Calculated properties

With HSE06 at r²SCAN's lattice, we obtain for the C_i-Sc_Si associate in 4H-carborundum (4H polytype, charge state -2, point group Cs) a C–C bond length at the defect of 1.383 Å.